Computed values

When AlZn2SbO6 (R3, rhombohedral) is calculated with SevenNet-l3i5+D3(BJ) (machine-learned potential), the ΔE_f is -1.87 eV per atom.
We ran PBEsol on a (110) film of ErPd2Sn (about 9 Å thick, with Li for the outermost Er) and found that its WF is 3.84 eV.
We ran r2SCAN on B4PAsSb2 (R3m) and found that its lattice parameter along the a axis is 3.512 Å and its c-axis length is 34.50 Å.
We ran PBEsol+SOC on DyAgTe2 (P-42_1m, tetragonal) and found that its DOS within ~0.2 eV of E_F is 2.055 states/eV per atom, its highest spin magnetic moment among all atomic sites is 4.555 μB and its magnitude of the largest atomic orbital magnetic moment is 3.206 μB.
When a neutral Zn vacancy (site 1 of 3) in Ba2Pt3PdZn4 (P-4m2) (30-atom cell, from the pure elements) is calculated with SevenNet-l3i5 (machine-learned potential), the formation energy E_f is 1.17 eV.
When PdAu5 (P2/m, monoclinic) is calculated with PBEsol, the calculated band-gap energy is 0.00 eV.
We ran HSE06 on the (100) surface of TlFeS2 (C2/m) (5.0 Å film) and found that its DOS within ~0.2 eV of E_F is 0.110 states/eV per atom, its spin polarization around the Fermi energy is 100 % and its highest spin magnetic moment among all atomic sites is 2.866 μB.
We ran vdW-DF on the (10-10) IrNi surface (R-3m, rhombohedral) (3.8 Å thin film) and found that its WF is 4.61 eV.
We ran r2SCAN on the (10-10) surface of Y2RhGa3 (P63/mmc) (9.4 Å film) and found that its ⟨d_NN⟩ is 2.762 Å, its slab thickness d between the centres of the outermost atoms is 8.123 Å and its minimum nearest-neighbour distance is 2.606 Å.
When the (001) Cr2Rh3Pt4 surface (C2/m, monoclinic) (15.3 Å thin film) is calculated with r2SCAN (remark: not the ground state; doubtful), the WF is 4.65 eV.
We ran r2SCAN on the (11-20) Sn2GeSe3 surface (P3m1, trigonal) (8.2 Å thin film) and found that its calculated lowest direct band-gap energy E_dir is 1.216 eV.
We ran PET-OMAD-S (machine-learned potential) on NbW4Mo2 (Fmm2, orthorhombic) and found that its average volume per atom is 15.8 Å3/atom.
We ran HSE06 on the (110) Zr3Pd2Al surface (P4/mmm, tetragonal) (8.5 Å thin film) and found that its DOS within ~0.2 eV of E_F is 0.915 states/eV per atom.
We ran LDA on the neutral Ta vacancy in Ta4CoSi (P4/mcc, tetragonal) (24-atom supercell, elemental reference states) (remark: doubtful: it includes the strain energy of another functional's geometry) and found that its formation energy E_f is 4.27 eV.
We ran HSE06+D3(BJ) on a sheet of HfZr3S8 (P2/m) (2 layers) and found that its calculated band-gap energy is 1.94 eV.
When a neutral Ga interstitial in Ga4AlP3Sb2 (Cm) (30-atom cell, from the pure elements) is calculated with LDA (remark: doubtful: it includes the strain energy of another functional's geometry), the formation energy E_f is 2.10 eV.